Relaxed structures from a DFT study of interstitial O near the interface of amorphous Al2O3 on amorphous In3GaZn2O8

They can include metastable forms and reference structures, such as a clean host or a free molecule. Learned potentials proposed many of the starting structures, and made any amorphous part.

A periodic cell (Al52Ga10In30O159Zn20, charge -2), relaxed in r2SCAN:
271
Lattice="11 0 0 0 11 0 0 0 26.1985" pbc="T T T"
O 7.576 9.494 0.216
O 0.351 10.117 0.215
In 8.3 3.499 0.354
In 2.599 3.738 0.639
O 5.589 7.2 0.618
Zn 3.62 0.321 0.697
Zn 6.916 0.222 0.783
Ga 5.785 5.3 1.026
O 6.031 3.164 1.114
O 9.258 5.139 1.075
In 3.497 7.468 1.066
O 1.345 7.774 1.124
In 9.421 9.141 1.073
In 0.079 6.1 1.345
O 3.907 5.219 1.395
Zn 0.07 2.383 1.6
O 9.2 2.211 1.711
O 3.299 9.684 1.712
O 3.331 1.989 1.886
Zn 1.363 9.739 1.958
O 1.111 3.893 2.255
O 5.875 0.071 2.422
O 9.474 7.487 2.366
O 0.887 0.779 2.595
O 8.882 10.477 2.639
In 5.384 2.09 2.751
O 6.549 5.626 2.751
Zn 8.497 5.676 2.781
O 3.93 7.271 3.135
Zn 4.17 5.162 3.408
Ga 10.366 0.067 3.547
Ga 2.387 1.533 3.472
Zn 8.896 2.633 3.558
O 0.581 6.485 3.55
O 0.284 9.417 3.647
In 4.299 9.442 3.55
O 7.168 1.904 3.961
O 9.463 4.418 4.057
Ga 10.206 7.714 4.094
O 4.736 3.471 4.157
O 6.149 8.908 4.249
In 7.292 10.67 4.218
O 3.557 0.332 4.295
In 0.673 4.426 4.254
Zn 2.315 7.093 4.258
In 6.461 6.856 4.591
O 10.019 1.412 4.696
O 2.696 5.255 4.784
O 1.767 2.551 4.888
O 8.556 7.133 4.958
O 2.919 8.687 5.225
Zn 1.166 9.468 5.437
In 6.272 2.83 5.627
O 6.914 4.934 5.665
O 8.813 10.118 5.702
O 10.848 8.044 5.871
Zn 4.342 0.423 6.072
O 6.354 0.457 6.065
In 9.022 4.751 6.145
In 3.044 3.864 6.229
O 5.143 6.833 6.234
O 0.213 4.841 6.258
Zn 1.071 1.616 6.518
In 9.178 0.949 6.649
O 4.449 2.328 6.592
O 8.034 2.829 6.796
In 8.88 8.3 6.863
O 0.978 10.675 6.903
Zn 0.373 6.545 7.063
In 3.854 8.156 7.092
Zn 5.888 5.403 7.298
O 10.507 2.324 7.355
O 9.342 6.275 7.638
O 4.33 10.188 7.613
O 2.071 2.764 7.804
O 1.737 7.736 7.881
O 7.123 8.671 7.945
O 4.109 4.669 7.974
In 6.487 10.709 8.096
Ga 0.824 9.455 8.261
O 8.394 0.54 8.63
In 3.949 2.404 8.681
O 10.123 8.912 8.717
O 6.829 4.737 8.848
In 7.708 2.728 8.916
O 5.887 1.63 9.006
In 0.291 2.983 9.141
O 4.34 7.844 9.154
Zn 8.587 5.545 9.291
O 9.37 3.804 9.847
In 6.46 7.962 9.794
In 3.919 9.916 9.821
O 3.316 0.882 9.944
In 4.403 5.278 9.927
Zn 1.959 7.465 9.87
O 1.756 9.531 9.871
O 10.963 1.058 9.951
O 6.037 9.999 10.298
O 8.348 7.138 10.437
Ga 9.959 8.058 10.376
O 1.596 3.862 10.484
Zn 1.575 0.391 10.638
In 9.227 0.301 10.68
O 4.367 3.296 10.661
O 0.269 6.846 10.719
Zn 5.726 1.769 11.005
O 7.763 1.827 11.006
O 5.789 6.327 11.003
O 2.928 6.339 11.082
Ga 2.79 2.925 11.637
O 9.742 9.462 11.612
In 8.917 3.223 12.021
In 1.13 5.358 12.046
O 3.786 9.424 11.976
O 1.935 1.415 12.238
Zn 7.624 6.624 12.288
In 4.407 7.324 12.282
Zn 5.678 10.255 12.409
O 5.085 1.222 12.705
O 10.702 3.858 12.703
O 6.251 8.196 12.684
O 7.837 4.811 12.815
O 9.903 1.078 12.86
O 2.773 4.216 12.931
Ga 9.946 8.906 13.435
Ga 0.652 1.339 13.539
In 2.482 9.367 13.611
O 8.706 7.584 13.657
O 0.64 8.292 13.752
O 7.628 2.448 13.975
O 3.363 7.423 13.994
O 6.819 10.545 13.991
Ga 5.789 1.987 14.209
O 0.648 5.659 14.173
Zn 3.832 4.492 14.407
In 8.536 0.667 14.489
O 5.645 3.848 14.492
Al 10.847 4.13 14.482
Al 7.548 4.241 14.478
O 1.353 10.895 14.454
In 7.055 8.561 14.58
O 0.683 2.608 14.836
O 9.525 9.911 14.958
Al 0.613 7.122 15.112
O 9.286 4.142 15.323
O 7.286 5.726 15.497
O 3.113 9.373 15.659
Al 3.627 7.615 15.827
O 5.567 7.661 15.869
O 5.188 1.555 15.976
O 4.02 5.753 15.951
O 10.202 7.425 16.121
O 2.948 3.537 16.208
O 1.926 6.916 16.23
Al 1.863 10.528 16.174
O 7.699 0.804 16.403
Al 5.732 5.821 16.434
Al 8.692 6.525 16.352
Al 1.198 2.593 16.596
Al 2.288 5.196 16.642
O 8.003 8.252 16.589
O 0.572 4.365 16.677
Al 9.721 9.271 16.678
O 2.109 1.122 16.834
Al 4.493 2.947 16.897
O 0.497 9.691 16.959
Al 6.133 0.466 17.078
O 10.451 2.019 17.18
Al 9.776 3.782 17.194
O 5.499 9.823 17.237
O 5.734 4.18 17.299
Al 6.418 8.25 17.448
Al 8.852 1.232 17.744
O 8.179 2.956 17.721
O 8.895 5.347 17.677
O 3.952 7.75 17.85
O 9.056 10.412 17.917
O 6.565 6.44 17.974
Al 7.311 4.402 18.143
O 2.732 10.322 18.245
Al 4.153 9.41 18.329
O 4.176 2.141 18.408
O 2.499 5.316 18.394
Al 2.556 1.176 18.672
O 1.528 2.729 18.663
Al 1.019 9.652 18.684
O 6.198 0.565 18.895
Al 2.812 6.947 18.939
O 10.35 3.731 19.113
Al 1.152 4.447 19.234
O 6.728 8.573 19.19
O 1.544 8.059 19.254
O 0.878 0.351 19.417
Al 10.92 2.022 19.357
O 10.444 9.134 19.422
O 9.343 1.239 19.515
O 0.158 5.892 19.545
Al 7.24 6.876 19.669
Al 9.406 10.486 19.841
Al 5.067 1.646 19.89
O 7.527 4.816 19.879
Al 9.489 5.168 19.885
O 8.962 6.934 20.004
Al 10.775 7.537 19.99
O 4.538 9.418 20.141
Al 6.368 10.113 20.132
O 3.385 0.993 20.378
O 3.562 6.755 20.525
O 7.977 10.225 20.844
O 5.922 2.937 20.897
O 1.935 4.362 20.931
O 6.017 6.485 20.918
O 0.529 2.027 21.142
Al 0.874 0.284 21.3
O 5.657 0.477 21.283
Al 6.196 4.724 21.297
Al 4.882 7.853 21.282
Al 3.781 10.572 21.405
O 2.055 9.945 21.521
O 9.852 4.738 21.611
O 10.323 10.557 21.605
Al 3.017 5.562 21.681
O 0.162 7.517 21.71
O 6.17 8.877 22.008
Al 1.415 3.132 22.085
Al 6.539 1.789 22.196
O 4.421 4.628 22.248
Al 1.714 8.246 22.387
Al 0.135 5.817 22.529
O 3.616 8.321 22.548
Al 7.642 9.642 22.47
O 8.19 2.341 22.667
O 7.214 4.885 22.831
O 1.922 6.363 22.801
Al 8.852 4.112 22.944
O 2.794 2.441 23
O 4.018 10.961 23.207
O 0.665 4.085 23.32
Al 10.463 10.093 23.28
O 0.971 0.52 23.376
O 9.008 8.95 23.37
O 7.107 0.112 23.497
Al 4.177 3.411 23.503
O 5.621 2.393 23.645
Al 2.637 0.849 23.794
O 9.874 5.959 23.787
O 0.766 8.932 23.847
O 5.021 6.492 24.102
Al 8.464 1.399 24.178
Al 6.57 5.799 24.222
Al 4.135 7.95 24.18
Al 5.457 10.815 24.249
Al 9.257 7.462 24.36
O 9.822 0.324 24.53
O 9.361 3.438 24.596
O 7.57 7.161 24.814
O 5.362 9.14 24.807
Al 0.085 3.871 24.949
Al 0.52 0.621 25.294
O 4.039 3.387 25.288
O 2.805 8.076 25.318
O 2.354 0.575 25.475
O 7.471 1.778 25.613
Al 5.704 2.566 25.565
O 6.617 4.652 25.579
Al 1.011 8.485 25.597
O 5.206 0.75 25.767
O 0.484 2.338 25.839
O 10.261 7.821 25.774
Al 6.539 8.239 25.785
O 1.031 4.965 25.975

A periodic cell (Al52Ga10In30O159Zn20, charge -2), relaxed in r2SCAN:
271
Lattice="11 0 0 0 11 0 0 0 26.1985" pbc="T T T"
O 7.557 9.45 0.239
O 0.35 10.049 0.202
In 8.266 3.497 0.37
In 2.566 3.723 0.636
O 5.567 7.145 0.639
Zn 6.956 0.214 0.813
Zn 3.623 0.318 0.768
Ga 5.747 5.247 1.042
O 9.23 5.157 1.025
O 5.985 3.167 1.141
In 3.486 7.434 1.099
In 9.414 9.093 1.072
O 1.331 7.715 1.154
O 3.867 5.197 1.411
In 0.091 6.019 1.405
Zn 0.054 2.393 1.622
O 9.185 2.224 1.708
O 3.283 9.658 1.735
O 3.298 2.015 1.907
Zn 1.348 9.706 1.956
O 1.052 3.947 2.264
O 5.861 0.085 2.421
O 9.456 7.471 2.389
O 0.872 0.776 2.575
O 8.859 10.499 2.57
Zn 8.468 5.699 2.737
In 5.343 2.096 2.783
O 6.533 5.61 2.752
O 3.941 7.247 3.161
Zn 4.145 5.168 3.424
Ga 10.326 0.075 3.52
Ga 2.352 1.535 3.479
Zn 8.87 2.703 3.538
O 0.574 6.488 3.592
O 0.249 9.423 3.619
In 4.289 9.442 3.567
O 7.159 1.947 3.936
O 9.447 4.477 4.029
Ga 10.195 7.712 4.107
O 4.724 3.497 4.183
O 6.155 8.92 4.224
In 7.276 10.696 4.172
O 3.576 0.368 4.264
In 0.653 4.418 4.305
Zn 2.312 7.098 4.282
O 10.028 1.48 4.612
In 6.433 6.874 4.575
O 2.667 5.263 4.807
O 1.774 2.563 4.896
O 8.544 7.129 4.98
O 2.923 8.714 5.195
Zn 1.161 9.485 5.388
In 6.303 2.872 5.627
O 8.858 10.166 5.584
O 6.871 4.985 5.664
O 10.846 8.082 5.871
Zn 4.332 0.489 6.043
O 6.366 0.503 6.008
In 8.976 4.926 6.098
In 3.097 3.898 6.239
O 5.105 6.872 6.215
O 0.146 4.86 6.288
In 9.175 1.03 6.526
Zn 1.169 1.602 6.555
O 4.492 2.369 6.603
O 8.102 2.925 6.748
In 8.887 8.395 6.847
O 1.114 10.671 6.862
Zn 0.371 6.575 7.079
In 3.869 8.232 7.085
Zn 5.872 5.477 7.308
O 10.587 2.156 7.423
O 9.353 6.405 7.631
O 4.319 10.268 7.567
O 2.113 2.824 7.793
O 1.76 7.77 7.852
O 7.119 8.722 7.89
O 4.138 4.707 8.021
In 6.461 10.768 8.031
Ga 0.893 9.484 8.229
O 8.392 0.554 8.459
In 4.003 2.484 8.697
O 10.15 9.099 8.732
In 7.8 2.817 8.883
O 6.824 4.827 8.864
O 5.97 1.729 8.959
In 0.324 3.046 9.132
O 4.349 7.966 9.15
Zn 8.625 5.612 9.277
O 9.444 3.901 9.677
Zn 2.151 7.536 9.832
In 6.508 8.093 9.803
O 1.797 9.612 9.841
In 3.956 10.021 9.82
O 3.318 0.971 9.926
In 4.601 5.256 9.986
O 10.963 1.235 10.194
O 6.076 10.134 10.161
In 9.243 0.186 10.343
Ga 10.068 8.112 10.342
O 1.704 3.881 10.444
O 8.43 7.243 10.355
O 0.408 6.938 10.633
Zn 1.593 0.445 10.664
O 4.507 3.281 10.699
O 7.969 1.801 10.908
Zn 5.916 1.736 10.954
O 5.875 6.456 11.015
O 3.074 6.385 11.061
Ga 2.881 2.959 11.606
O 9.796 9.533 11.554
In 1.27 5.438 11.943
O 3.769 9.491 11.96
In 9.003 3.017 12.219
Zn 7.752 6.654 12.157
O 2.102 1.432 12.277
In 4.489 7.435 12.302
O 6.406 8.387 12.53
O 10.671 4.106 12.564
O 7.78 4.809 12.587
Zn 5.599 10.245 12.595
O 5.65 1.153 12.713
O 2.874 4.282 12.861
O 10.04 1.283 13.269
Ga 9.935 8.989 13.38
Ga 0.831 1.482 13.59
O 8.762 7.559 13.576
In 2.572 9.487 13.699
O 0.659 8.484 13.811
O 3.438 7.543 14.019
O 7.964 2.728 14.148
O 0.821 5.82 14.067
Al 7.292 4.38 14.202
Ga 6.135 1.935 14.321
O 5.617 3.76 14.332
Al 10.924 4.352 14.286
Zn 3.777 4.339 14.464
O 5.564 9.901 14.533
O 1.454 0.041 14.554
In 7.089 8.466 14.575
O 0.965 2.97 14.675
O 9.255 9.918 14.813
Al 0.664 7.221 15.092
In 9.1 1.053 15.26
O 9.617 4.64 15.429
O 7.244 5.691 15.415
O 7.056 0.806 15.541
O 4.709 1.465 15.719
O 3.055 9.394 15.795
O 4.019 5.73 15.936
Al 3.645 7.625 15.867
Al 5.573 10.92 15.938
O 5.552 7.61 15.964
O 10.195 7.428 16.051
Al 8.881 6.208 16.157
O 2.969 3.539 16.279
O 1.931 6.91 16.261
Al 1.81 10.571 16.273
Al 1.229 2.662 16.431
Al 5.722 5.796 16.462
Al 9.555 9.283 16.538
O 10.431 2.131 16.577
O 7.995 8.205 16.584
Al 2.378 5.219 16.73
O 2.011 1.18 16.939
Al 4.469 2.773 16.887
O 0.339 9.769 16.934
O 0.713 4.324 17.079
Al 9.793 3.693 17.188
O 5.719 4.062 17.208
O 8.785 10.785 17.229
O 5.459 9.863 17.365
Al 6.435 8.235 17.471
O 8.073 2.723 17.675
O 8.786 5.179 17.687
O 3.856 7.767 17.91
O 6.483 6.385 18.007
Al 7.252 4.238 18.12
Al 8.085 1.03 18.251
O 2.603 10.307 18.282
O 4.221 1.992 18.432
Al 4.072 9.423 18.364
O 2.56 5.319 18.487
Al 2.535 1.162 18.747
Al 0.833 9.65 18.658
O 1.456 2.598 18.94
Al 1.078 4.386 19.049
Al 2.693 6.984 18.971
O 6.545 0.582 19.109
O 10.195 3.525 19.086
O 1.327 8.039 19.193
O 6.78 8.543 19.217
O 10.143 9.113 19.271
O 0.026 5.791 19.417
O 0.749 0.222 19.593
O 9.303 1.01 19.574
Al 10.865 1.917 19.579
Al 7.165 6.799 19.646
Al 9.4 5.046 19.838
Al 5.126 1.538 19.912
O 7.44 4.67 19.861
Al 10.633 7.461 19.892
O 8.876 6.811 20.012
O 4.544 9.387 20.158
Al 6.413 10.03 20.211
Al 9.498 10.396 20.265
O 3.381 0.921 20.424
O 3.416 6.817 20.574
O 1.79 4.375 20.937
O 5.921 6.405 20.878
O 5.879 2.843 20.956
O 7.981 10.137 21.049
O 0.419 1.916 21.332
Al 6.132 4.646 21.286
Al 4.825 7.794 21.302
O 5.617 0.373 21.355
Al 0.933 0.201 21.465
Al 3.805 10.517 21.47
O 9.808 4.644 21.567
O 0.131 7.442 21.612
O 2.084 9.858 21.575
Al 2.927 5.529 21.659
O 10.405 10.397 21.765
Al 1.37 3.118 22.088
O 6.14 8.767 22.051
O 4.343 4.59 22.215
Al 6.496 1.708 22.266
Al 1.686 8.163 22.382
Al 0.089 5.751 22.467
O 3.603 8.268 22.6
Al 7.551 9.551 22.64
O 8.156 2.279 22.68
O 7.164 4.838 22.817
O 1.859 6.322 22.823
Al 8.816 4.086 22.933
O 2.747 2.412 23.016
O 0.61 4.051 23.328
O 3.998 10.928 23.287
Al 10.433 9.983 23.448
O 1.003 0.407 23.471
Al 4.134 3.397 23.503
O 8.963 8.886 23.491
O 7.049 0.067 23.578
O 5.58 2.38 23.677
O 9.796 5.877 23.732
Al 2.647 0.848 23.879
O 0.729 8.795 23.868
O 4.977 6.413 24.13
Al 8.49 1.44 24.233
Al 6.531 5.738 24.223
Al 4.12 7.889 24.215
Al 5.42 10.776 24.342
Al 9.227 7.356 24.41
O 9.81 0.302 24.583
O 9.322 3.359 24.588
O 7.533 7.085 24.848
O 5.351 9.082 24.845
Al 0.048 3.838 24.954
Al 0.525 0.595 25.35
O 3.998 3.372 25.292
O 2.797 8.027 25.356
O 2.351 0.612 25.563
Al 5.676 2.566 25.583
O 6.579 4.581 25.569
Al 1.003 8.384 25.62
O 7.448 1.761 25.65
O 5.184 0.743 25.822
O 10.247 7.735 25.799
Al 6.527 8.185 25.827
O 0.445 2.319 25.858
O 1 4.937 25.966

A periodic cell (Al52Ga10In30O159Zn20), relaxed in r2SCAN:
271
Lattice="11 0 0 0 11 0 0 0 26.1985" pbc="T T T"
O 0.316 10.066 0.21
O 7.53 9.475 0.256
In 8.226 3.518 0.409
O 5.533 7.166 0.63
In 2.545 3.749 0.659
Zn 6.925 0.24 0.814
Zn 3.581 0.344 0.781
O 9.217 5.18 1.012
Ga 5.724 5.278 1.055
In 3.455 7.457 1.103
In 9.387 9.104 1.087
O 5.968 3.196 1.164
O 1.304 7.735 1.157
O 3.848 5.221 1.429
In 0.082 6.028 1.421
Zn 0.039 2.407 1.635
O 9.169 2.233 1.713
O 3.27 9.675 1.74
O 3.296 2.037 1.925
Zn 1.334 9.717 1.954
O 1.033 3.966 2.269
O 5.855 0.107 2.442
O 9.452 7.485 2.413
O 0.867 0.782 2.572
O 8.863 10.513 2.583
Zn 8.463 5.72 2.725
In 5.332 2.118 2.809
O 6.527 5.637 2.763
O 3.937 7.269 3.161
Zn 4.145 5.199 3.429
Ga 10.331 0.078 3.531
Ga 2.346 1.527 3.478
Zn 8.877 2.727 3.538
O 0.585 6.502 3.609
O 0.258 9.43 3.636
In 4.301 9.454 3.563
O 7.167 1.965 3.941
O 9.456 4.502 4.015
Ga 10.214 7.727 4.12
O 4.727 3.534 4.223
O 6.168 8.921 4.22
In 7.282 10.696 4.156
O 3.573 0.371 4.28
In 0.668 4.428 4.317
Zn 2.323 7.122 4.295
O 10.057 1.508 4.606
In 6.447 6.887 4.584
O 2.671 5.289 4.829
O 1.793 2.574 4.889
O 8.567 7.129 5.019
O 2.971 8.715 5.223
Zn 1.206 9.486 5.373
In 6.345 2.874 5.637
O 8.889 10.161 5.561
O 6.887 4.988 5.687
O 10.885 8.083 5.895
Zn 4.348 0.482 6.05
O 6.385 0.482 5.998
In 8.991 4.985 6.066
In 3.184 3.878 6.179
O 0.138 4.833 6.309
O 5.169 6.9 6.26
In 9.198 1.036 6.481
Zn 1.214 1.588 6.528
O 4.549 2.358 6.615
O 8.162 2.943 6.753
In 8.923 8.41 6.849
O 1.212 10.657 6.858
Zn 0.427 6.557 7.064
In 3.916 8.237 7.12
Zn 5.895 5.467 7.321
O 10.649 1.996 7.513
O 4.34 10.273 7.603
O 2.161 2.844 7.735
O 9.402 6.419 7.655
O 1.824 7.748 7.865
O 7.199 8.717 7.979
In 6.47 10.74 8.013
O 4.203 4.707 8.073
Ga 0.971 9.461 8.207
O 8.403 0.532 8.389
In 4.04 2.537 8.697
O 10.21 9.124 8.744
O 5.987 1.698 8.933
In 7.816 2.753 8.851
O 6.853 4.81 8.922
In 0.428 3.035 9.087
Zn 8.664 5.576 9.232
O 4.418 7.992 9.23
O 9.482 3.842 9.7
Zn 2.297 7.501 9.818
O 1.843 9.641 9.833
O 3.304 1.048 9.949
In 6.601 8.133 9.909
In 3.989 10.082 9.854
In 4.829 5.227 10.042
In 9.312 0.071 10.187
O 6.109 10.172 10.192
Ga 10.165 8.015 10.283
O 10.906 1.344 10.364
O 1.841 3.779 10.413
O 8.519 7.153 10.404
Zn 1.559 0.457 10.635
O 0.548 6.894 10.605
O 4.656 3.261 10.716
Zn 5.997 1.673 10.943
O 8 1.666 10.874
O 3.223 6.326 11.065
O 6.037 6.481 11.184
O 9.855 9.462 11.464
Ga 3.027 2.826 11.568
In 9.302 2.967 11.812
In 1.446 5.36 11.898
O 3.748 9.534 11.995
Zn 7.885 6.273 12.132
O 2.195 1.328 12.29
In 4.512 7.479 12.315
O 10.834 4.098 12.456
O 7.958 4.429 12.647
O 5.397 1.221 12.71
O 6.258 8.599 12.701
Zn 5.546 10.351 12.741
O 2.941 4.133 12.862
O 10.114 1.419 13.191
Ga 9.921 8.832 13.22
O 8.695 7.444 13.464
Ga 0.928 1.489 13.558
In 2.451 9.461 13.625
O 0.64 8.355 13.698
O 3.404 7.544 13.999
O 0.922 5.695 14.088
Al 10.95 4.27 14.193
Ga 5.978 1.948 14.277
O 5.724 3.79 14.299
Al 7.56 4.158 14.353
Zn 3.898 4.416 14.403
O 1.318 10.98 14.546
O 7.774 2.341 14.615
In 7.173 8.521 14.561
O 9.338 9.839 14.636
O 0.955 2.914 14.709
O 6.415 10.516 14.731
Al 0.717 7.137 15.003
In 9.347 1.048 15.092
O 9.443 4.521 15.111
O 7.246 5.675 15.368
O 3.086 9.424 15.695
Al 3.635 7.656 15.842
O 4.029 5.768 15.886
O 10.175 7.335 15.881
O 5.58 7.691 15.927
O 5.251 1.552 16.012
Al 8.916 6.07 15.986
O 1.923 6.935 16.244
Al 1.825 10.544 16.248
O 3.005 3.533 16.286
Al 9.659 9.113 16.311
Al 6.017 10.997 16.335
Al 5.738 5.858 16.393
Al 1.233 2.673 16.484
O 10.425 2.137 16.631
O 8.015 8.354 16.572
Al 2.366 5.223 16.678
O 2.051 1.163 16.873
O 0.321 9.711 16.877
O 9.031 10.857 16.859
Al 4.51 2.87 17.001
O 0.654 4.362 17.017
O 5.696 4.185 17.244
O 7.645 0.069 17.258
Al 9.762 3.627 17.317
O 5.394 9.818 17.433
O 8.84 5.183 17.548
Al 6.473 8.265 17.487
O 7.995 2.854 17.788
O 3.821 7.749 17.885
O 6.562 6.419 17.974
Al 7.232 4.45 18.112
O 2.551 10.283 18.232
O 2.53 5.313 18.444
Al 4.011 9.39 18.401
O 4.133 2.067 18.506
Al 7.831 1.309 18.555
Al 0.779 9.646 18.634
Al 2.482 1.149 18.721
O 1.389 2.602 18.811
Al 2.652 6.972 18.95
O 10.155 3.529 19.136
Al 1.072 4.402 19.057
O 6.344 0.673 19.243
O 1.282 8.035 19.16
O 6.765 8.575 19.247
O 10.1 9.134 19.263
O 0.007 5.787 19.439
O 0.72 0.239 19.541
O 9.259 0.978 19.508
Al 10.841 1.903 19.549
Al 7.158 6.843 19.687
O 7.451 4.743 19.869
Al 9.392 5.065 19.925
Al 10.615 7.474 19.897
Al 4.96 1.592 20.038
O 8.872 6.834 20.018
O 4.469 9.388 20.174
Al 6.306 10.019 20.316
Al 9.433 10.382 20.281
O 3.254 0.907 20.451
O 3.37 6.815 20.558
O 1.788 4.343 20.902
O 5.881 6.421 20.871
O 5.849 2.867 21.002
O 7.911 10.242 21.074
O 0.401 1.932 21.284
Al 6.088 4.67 21.324
Al 4.771 7.791 21.307
Al 0.911 0.217 21.45
O 5.482 0.394 21.442
Al 3.726 10.497 21.526
O 9.787 4.657 21.613
Al 2.887 5.526 21.648
O 0.09 7.456 21.618
O 2.013 9.837 21.557
O 10.368 10.429 21.75
O 6.117 8.811 21.979
Al 1.33 3.126 22.094
O 4.307 4.609 22.221
Al 6.451 1.702 22.329
Al 1.638 8.175 22.392
Al 0.052 5.778 22.51
O 3.572 8.3 22.594
O 8.116 2.307 22.695
Al 7.504 9.599 22.668
O 7.132 4.875 22.832
O 1.826 6.33 22.809
O 2.714 2.441 23.025
Al 8.773 4.115 22.969
O 0.582 4.069 23.335
O 3.909 10.92 23.338
Al 10.404 10.022 23.444
O 0.964 0.435 23.453
Al 4.093 3.431 23.531
O 8.926 8.92 23.482
O 6.974 0.1 23.581
O 5.533 2.409 23.709
O 9.755 5.901 23.757
Al 2.592 0.889 23.905
O 0.687 8.816 23.867
O 4.945 6.444 24.094
Al 6.495 5.77 24.243
Al 4.086 7.916 24.219
Al 8.5 1.523 24.268
Al 9.19 7.392 24.42
Al 5.357 10.807 24.366
O 9.778 0.333 24.585
O 9.292 3.372 24.6
O 7.496 7.122 24.849
O 5.33 9.102 24.832
Al 0.023 3.86 24.971
O 3.963 3.402 25.316
Al 0.478 0.615 25.376
O 2.761 8.05 25.353
O 2.297 0.648 25.585
Al 5.642 2.594 25.607
O 6.545 4.61 25.582
Al 0.966 8.408 25.626
O 7.416 1.791 25.662
O 5.147 0.77 25.848
O 10.212 7.764 25.804
Al 6.498 8.218 25.838
O 0.398 2.34 25.868
O 0.984 4.959 25.971
